Simulation summary

With rev-vdW-DF2, we obtain for the reaction Ru(CH3)Cp(CO)2* → RuCp(CO)2* + CH3* on Ru(0001) (remark: it probably has a faster way to split) a r(Ru···C) of the scissile bond in the transition structure of 2.47 angstrom, an imaginary frequency of the transition state (magnitude, rigid slab) of 356 1/cm, a q_Bader(ads) at the TS of -0.87 e and a change in forward activation energy on including zero-point energy of -0.10 eV.